crystal & case & functional & remark & Bader charge of the attacked Nb [e] & Bader charge of the leaving O [e] & Bader charge of the molecule's attacking H [e] & Bader charge of the transferred H [e] \\
\hline
glassy Nb2O5 & reaction Nb-O + H2 → Nb-H + H-O of one molecule with one Nb-O bond, at one 1.88 Å bond picked for a low transition state and for a low product, with the attacked Nb bonded to 5 O, and the leaving O to 2 Nb at an angle of 99° to the bond, in the product & r²SCAN+rVV10 & a learned potential made the glass; other bonds change too; reducing the cations instead may be far more favourable; the attacked bond doesn't fully break & 2.68 & -1.28 & -0.43 & 0.69 \\